bare W(110) versus methylated amorphous SiO2 (a model of SiOCH), with 2.8 Si-CH3 and 1.4 OH per nm², initial uptake of bis(ethylcyclopentadienyl)ruthenium after the inhibitor acetylacetone (enol) (100 Pa; a full layer wherever it stays), precursor at 10 Pa
functional: transition-state theory on optB88-vdW//r²SCAN+rVV10 (no better than guessing on published processes)
remark: r2SCAN+rVV10 missed its lab check on sticking probabilities; first steps on ideal surfaces, not a film's selectivity; one patch of a glass that a learned potential made; the limits are for a further step that takes 1 s or no time; the slab may have a lower form; this approach missed its lab check on selectivity; uptake on SiOCH may be too high; uptake on W(110) may be too high
lower limit of log10 of the uptake rate on W(110) over that on SiOCH (150 °C): -2.5
upper limit of log10 of the uptake rate on W(110) over that on SiOCH (150 °C): 1.2